DFT results

Task: estimate the HISS result for C₃H₆N₈ [P-1, No. 2].
Answer: computed smallest direct gap 5.878 eV